La3BeVS7 (space group P6_3) / r²SCAN / magnetic moment per atom: 0.17 μB per atom
antiperovskite Pr3AlC (space group Pm-3m) / r²SCAN / formation energy: -0.25 eV/atom
Ti3SnO (space group Pm-3m) / r²SCAN / formation energy: -1.27 eV/atom
CaRh (space group Cmcm) / r²SCAN / plasma frequency ωp: 4.11 eV / square root of the mean-square Fermi velocity: 5.44 ×10⁵ m/s / product of electrical resistivity ρ and carrier mean free path λ: 16.9 ×10⁻¹⁶ Ω m² / smallest principal plasma frequency: 1.19 eV / ħω_p (max): 5.07 eV / product of bulk resistivity and mean free path (ρ0λ) along the optimal axis: 11.0 ×10⁻¹⁶ Ω m²
RbAmPS4 (space group P21/m) / r²SCAN+rVV10 / density-of-states mass of conduction electrons: 0.56 m_e / effective conduction band density of states (300 K): 1.1e+19 cm⁻³ / splitting between the lowest CB and the next like-spin CB: 0.41 eV / energy of the opposite-spin conduction band minimum above the CBM: 0.03 eV / effective mass of holes: 5.0 m_e / DOS effective mass m*_DOS (holes): 5.0 m_e
La3CuAg3 (space group Imm2) / r²SCAN (remark: metallic, and in good metals electrons carry most of the heat) / B/G ratio: 4.19 / longitudinal wave speed cL: 3.09 km s⁻¹ / sound velocity vT (shear mode): 1.31 km s⁻¹ / average elastic wave velocity vm: 1.49 km s⁻¹ / Debye temperature TD: 149 K / κ_min: 0.36 W m⁻¹ K⁻¹
Mg2ZrZn (space group P4mm) / r²SCAN / intensity reflection coefficient at 450 nm: 62 % / intensity reflection coefficient at 550 nm: 59 % / intensity reflection coefficient at 633 nm: 57 % / intensity reflection coefficient at 650 nm: 56 %
GaCrV3Se8 (space group R3m) / r²SCAN / conduction-band effective mass: 0.42 m_e